Computed values

Au4In3Sb3 (P3m1)
functional: r²SCAN
volume-normalized absorption cross section of a small nanosphere in water (400–700 nm): 13 μm²/μm³
volume-normalized absorption cross section of a small nanosphere in water (700–1350 nm): 2.7 μm²/μm³